Formula	Case	Functional	Remark	Thermochemical reaction threshold ΔE(0 K) [eV]
the gas-phase dissociative ionization e⁻ + HfCl3(OSiH3) → HfCl3 + SiH3O⁺ (rearranged) + 2 e⁻	-	r²SCAN-D4//ωB97X-D3(BJ)	not checked against measurements	12.32
dissociative electron attachment to gas-phase POI yielding I⁻ and PO	-	B2GP-PLYP-D3(BJ)//ωB97X-D3(BJ)	not checked against measurements	-0.63
gas-phase dissociative ionization e⁻ + Hf(NMe2)3(NEtMe) → Hf(NMe2)3 + NEtMe⁺ (rearranged) + 2 e⁻	-	PBE0-D3(BJ)//ωB97X-D3(BJ)	not checked against measurements	9.23
gas-phase electron-impact dissociative ionization e + GeBrI → GeBr⁺ + I + 2e	-	B2GP-PLYP-D3(BJ)//ωB97X-D3(BJ)	not checked against measurements	10.03
the gas-phase dissociative ionization e⁻ + SnMe3(iPr) → SnMe3⁺ + iPr + 2 e⁻	-	PBE0-D3(BJ)//ωB97X-D3(BJ)	not checked against measurements	8.80
electron-induced loss of a singly charged chlorine cation from gas-phase SbCl2Br leaving neutral SbClBr and 2 free electrons	-	PBE0-D3(BJ)//ωB97X-D3(BJ)	not checked against measurements	16.29
gas-phase electron-impact dissociative ionization e + GaFCl2 → GaFCl⁺ + Cl + 2e	-	PBE0-D3(BJ)//ωB97X-D3(BJ)	not checked against measurements	12.73
gas-phase dissociative ionization e⁻ + WF5(NEt2) → WF5 + NEt2⁺ (rearranged) + 2 e⁻	-	ωB97M-V//ωB97X-D3(BJ)	not checked against measurements	8.07
the gas-phase dissociative electron attachment e⁻ + Ta(OH)2 → Ta(OH) + OH⁻	-	PBE0-D3(BJ)//ωB97X-D3(BJ)	not checked against measurements; a ground state's spin is unsure	4.21
dissociative electron attachment to gas-phase TeI4 yielding I⁻ and TeI3	-	CCSD(T)//ωB97X-D3(BJ)	not checked against measurements	-1.93
gas-phase dissociative ionization e⁻ + SiMe3(OiPr) → SiMe3 + OiPr⁺ (rearranged) + 2 e⁻	-	ωB97M-V//ωB97X-D3(BJ)	not checked against measurements	10.73
the gas-phase dissociative electron attachment e⁻ + WSCl2 → WCl2 + S⁻	-	ωB97M-V//ωB97X-D3(BJ)	not checked against measurements; a ground state's spin is unsure	3.32
gas-phase dissociative electron attachment e⁻ + SiMeEt → SiEt + CH3⁻	-	ωB97M-V//ωB97X-D3(BJ)	not checked against measurements	3.18
the gas-phase dissociative electron attachment e⁻ + CoCl3 → CoCl2 + Cl⁻	-	ωB97M-V//ωB97X-D3(BJ)	not checked against measurements	-1.98
gas-phase dissociative electron attachment e⁻ + c-C4H3F5 → C4H3F4 (SMILES F[C]1CC(F)C1(F)F) + F⁻	parent molecule: 1,1,2,2,3-pentafluorocyclobutane	B2GP-PLYP-D3(BJ)//ωB97X-D3(BJ)	not checked against measurements	1.63
gas-phase ion-pair dissociation e⁻ + Ru(O)H2 → RuH2⁺ (rearranged) + O⁻ + e⁻	-	CCSD(T)//ωB97X-D3(BJ)	not checked against measurements; some of this molecule's thresholds have a large triples correction	11.17
gas-phase dissociative electron attachment e⁻ + TiCp2Cl → TiCp2 + Cl⁻	-	r²SCAN-D4//ωB97X-D3(BJ)	not checked against measurements	0.88
gas-phase dissociative ionization e⁻ + InMe(NEt2) → In(NEt2) + CH3⁺ + 2 e⁻	-	ωB97M-V//ωB97X-D3(BJ)	not checked against measurements	10.52
gas-phase electron-impact dissociative ionization e + InCl2(OH2) → InCl(OH2)⁺ + Cl + 2e	-	ωB97M-V//ωB97X-D3(BJ)	not checked against measurements	10.71
the gas-phase dissociative electron attachment e⁻ + Ni(CO)2(NH3) → Ni(CO)2⁻ + NH3	-	CCSD(T)//ωB97X-D3(BJ)	not checked against measurements; spin-contaminated	0.69
the gas-phase ion-pair formation e⁻ + RuFCl → RuF⁺ + Cl⁻ + e⁻	-	PBE0-D3(BJ)//ωB97X-D3(BJ)	not checked against measurements	9.00
gas-phase ion-pair formation e⁻ + GeEt2 → GeEt⁺ + C2H5⁻ + e⁻	-	CCSD(T)//ωB97X-D3(BJ)	not checked against measurements	9.69
the gas-phase dissociative electron attachment e⁻ + GeEtCl2 → GeCl2⁻ + C2H5	-	PBE0-D3(BJ)//ωB97X-D3(BJ)	not checked against measurements	-0.28
electron-induced loss of a singly charged fluorine cation from gas-phase RuF2(OH) leaving neutral RuF(OH) and 2 free electrons	-	r²SCAN-D4//ωB97X-D3(BJ)	not checked against measurements	21.37
the gas-phase dissociative ionization e⁻ + PMe2(SMe) → PMe2 + SMe⁺ + 2 e⁻	-	PBE0-D3(BJ)//ωB97X-D3(BJ)	not checked against measurements	11.92
gas-phase ion-pair formation e⁻ + Sn(iPr)(NMe2) → Sn(NMe2)⁺ + iPr⁻ + e⁻	-	ωB97M-V//ωB97X-D3(BJ)	not checked against measurements	8.68
dissociative electron attachment to gas-phase WO(NH2)2 yielding O⁻ and W(NH2)2	-	CCSD(T)//ωB97X-D3(BJ)	not checked against measurements; some of this molecule's thresholds have a large triples correction; a ground state's spin is unsure	6.70
gas-phase dissociative electron attachment e⁻ + guan → CH3CHNC(N(CH3)2)NCH(CH3)2⁻ + CH3	parent molecule: the neutral radical of the N,N'-diisopropyl-2-dimethylamidoguanidinato ligand	ωB97M-V//ωB97X-D3(BJ)	not checked against measurements	1.02
gas-phase dissociative ionization e⁻ + Ir(EtCp)(CO)2 → Ir(EtCp)(CO)⁺ + CO + 2 e⁻	-	PBE0-D3(BJ)//ωB97X-D3(BJ)	not checked against measurements	9.78
electron-impact polar dissociation of TaCl gas to Cl⁻ + Ta⁺	-	ωB97M-V//ωB97X-D3(BJ)	not checked against measurements; includes a large, rough spin-orbit shift; a ground state's spin is unsure; an atom's spin-orbit lowering may be too small	8.41
the gas-phase dissociative electron attachment e⁻ + MoOF2 → MoF2 + O⁻	-	ωB97M-V//ωB97X-D3(BJ)	not checked against measurements	5.17
gas-phase dissociative ionization e⁻ + ZrCl3(NHtBu) → ZrCl3 + NHtBu⁺ (rearranged) + 2 e⁻	-	PBE0-D3(BJ)//ωB97X-D3(BJ)	not checked against measurements	9.03